tetragonal MgGa$_{2}$GeN$_{4}$ (I$\bar{4}$2m, #121), substitutional Si on the Ga site (SiGa) by HSE06 → transition level above valence band (+1/0) 3.39 eV, transition level below conduction band (+1/0) 0.03 eV
orthorhombic Ba$_{2}$BiInS$_{5}$ (Cmc2$_{1}$, #36), vacancy on the S sublattice (VS), site 4a: 0 0.5 0.91 by DD-RSH-CAM (remark: further charges may be stable) → transition level above valence band (+2/0) 1.44 eV, transition level below conduction band (+2/0) 1.17 eV